Calculated properties

Within hybrid DFT (HSE06), a neutral Al-site vacancy in monoclinic AlGaMgO4 (space group No. 12) (42-atom simulation cell) is found to have a calculated largest Eg near the Fermi energy of 3.590 eV, a calculated HOMO-LUMO gap of 0.469 eV, a net spin magnetic moment per cell of 3 Bohr magnetons and a largest on-site spin moment of 0.747 Bohr magnetons. Within DD-r²SCANH, a neutral O-site vacancy (4-fold site) in orthorhombic Sn2CaO5 (space group No. 63) (48-atom simulation cell) (remark: doubtful) is found to have a calculated largest Eg near the Fermi energy of 2.353 eV.